DFT results

| compound | method | valence offset (film less substrate) [eV] | conduction offset (film less substrate) [eV] |
|---|---|---|---|
| F-43m GaAs(100) on P21/c ZnAs2(100) | r2SCAN+rVV10 with HSE06 band edges | -0.273 | 0.153 |
| P41212 SiO2(100) on R-3m KLuS2(10-14) | r2SCAN+rVV10 with HSE06 band edges | -2.62 | 1.66 |
| antifluorite Na₂Te(111)/hexagonal MgTe(101̄0) | r2SCAN+rVV10 with HSE06 band edges | 0.00407 | -0.389 |
| orthorhombic PbO(100)/rhombohedral LaAlO₃(0001) | r2SCAN+rVV10 with HSE06 band edges | 1.67 | -0.673 |